- La6ScZn2 (C2/m): r²SCAN log moment slope with log volume 5.95, hydrostatic bulk modulus 33.3 GPa
- C11H15N3O4S (P-1): HSE06 theoretical least direct gap 3.33 eV, theoretical band gap with spin-orbit coupling 3.31 eV
- Nb4InC2Bi (P-6m2): r²SCAN electrons per atom (filled shells, Nb 4d) 4.1, band centre from the Fermi level (filled shells, Nb 4d) -3.12 eV, electrons per atom (filled shells, In 5s) 1.1, band centre from the Fermi level (filled shells, In 5s) -5.80 eV, electrons per atom (filled shells, In 5p) 2.1, band centre from the Fermi level (filled shells, In 5p) -2.94 eV
- La2AgSe (Cmcm): r²SCAN+rVV10 states at the Fermi level 0.67 per eV per atom
- CsKSiOS2 (P-1): r²SCAN+rVV10 energy above hull 32 meV/atom, cohesive energy 4.38 eV/atom, density 2.94 g/cm³
- MgPd9Sb2 (P4/mmm): r²SCAN mean Bader basin volume (Mg) 5.5 Å³, mean Bader basin volume (Pd) 16.8 Å³, mean Bader basin volume (Sb) 16.9 Å³
- Ca3HfNb3N8 (R-3m): r²SCAN plasma frequency 3.04 eV, rms Fermi velocity 5.25 ×10⁵ m/s, resistivity times mean free path 28.1 ×10⁻¹⁶ Ω m², lowest plasma frequency 2.73 eV, highest plasma frequency 3.18 eV, resistivity times mean free path along best axis 26.2 ×10⁻¹⁶ Ω m²
- Sc4FeIn3 (P4/mmm): r²SCAN plasma frequency 3.17 eV, rms Fermi velocity 3.78 ×10⁵ m/s, resistivity times mean free path 21.1 ×10⁻¹⁶ Ω m², lowest plasma frequency 0.81 eV, highest plasma frequency 3.84 eV, resistivity times mean free path along best axis 14.6 ×10⁻¹⁶ Ω m²
- CaLa2Y2 (R-3m): r²SCAN theoretical band gap 0.00 eV
- Ba6Au3Ga (P21/m): r²SCAN formation energy -0.54 eV/atom
- Cs2InSn2Br7 (I4/mmm): r²SCAN+rVV10 distance to the next valence band 0.27 eV
- CaPdCu2Si (Imm2): r²SCAN theoretical band gap 0.00 eV
- Ni6AlGe (P4/mmm): r²SCAN mean Bader charge (Ni) -0.38 e, mean Bader charge (Al) 2.05 e, mean Bader charge (Ge) 0.22 e
- BaMgAgSb2 (I-4m2): r²SCAN+rVV10 resistivity times mean free path along worst axis 41.3 ×10⁻¹⁶ Ω m²
- CaMnPa2O8 (Cmmm): r²SCAN sizes of spin moments (with spin-orbit coupling, Mn) 2.58 μB
- Cr2IrC (P63/mmc): r²SCAN unscreened plasma energy of free electrons 3.71 eV, lowest plasmon 11.71 eV, plasmonic quality −ε1/ε2 at 633 nm 0.07, sunlight absorbed by an opaque piece 33 %, daylight through a 10 nm film 11 %, mean interband ε2 from 800 to 2500 nm 65
- Sc5VRu6 (Cmmm): r²SCAN mean Bader basin volume (Sc) 9.8 Å³, mean Bader basin volume (V) 10.4 Å³, mean Bader basin volume (Ru) 21.5 Å³
- NdCoGe3 (I4mm): r²SCAN resistivity times mean free path along worst axis 22.4 ×10⁻¹⁶ Ω m²
- C14H15NO4 (C2/c): HSE06 theoretical band gap 4.36 eV
- NaPbRhF6 (P42nm): r²SCAN shifted to the HSE06 gap refractive index at long wavelengths 1.65, electronic permittivity 2.72, refractive index at 589 nm 1.68, birefringence at long wavelengths 0.023, birefringence at 589 nm 0.022, Abbe number 32
- CoPd2Cu (P4/mmm): r²SCAN nearest neighbours (Co–Pd) 2.62 Å, nearest neighbours (Pd–Cu) 2.64 Å
- AuAsO4 (I-4): r²SCAN mean electron effective mass 3.60 m_e
- ZnC8O4F4·4H2O (P-1): r²SCAN+rVV10 theoretical least direct gap 3.54 eV
- Ti2WGe6 (C222): r²SCAN theoretical band gap with spin-orbit coupling 0.00 eV
- ScHfNiIr (F-43m): r²SCAN theoretical band gap with spin-orbit coupling 0.00 eV
- NH4MnPO4·H2O (Pmn21): r²SCAN+U+rVV10 hole density of states mass 10 m_e, effective density of valence states at 300 K 8.4e+20 per cm³, distance to the next valence band of its spin 0.15 eV
- PN2H (P212121): r²SCAN shifted to the HSE06 gap refractive index at long wavelengths 1.86, electronic permittivity 3.44, refractive index at 589 nm 1.88, birefringence at long wavelengths 0.074, birefringence at 589 nm 0.078, Abbe number 52
- TiNi4Ir (C2/m): r²SCAN mean Bader charge (Ti) 1.47 e, mean Bader charge (Ni) -0.17 e, mean Bader charge (Ir) -0.80 e
- rhodonite (CaMn4Si5O15): r²SCAN+U mean electron effective mass 0.47 m_e
- PdPtZn (I4mm): r²SCAN resistivity times mean free path along worst axis 11.1 ×10⁻¹⁶ Ω m²
- Ba2NpSnS6 (P21/c): r²SCAN+rVV10 net magnetic moment 0.30 μB/atom
- Sr2ZrTiO6 (Fm-3m): r²SCAN mean Bader basin volume (Sr) 16.5 Å³, mean Bader basin volume (Zr) 9.6 Å³, mean Bader basin volume (Ti) 6.6 Å³, mean Bader basin volume (O) 13.5 Å³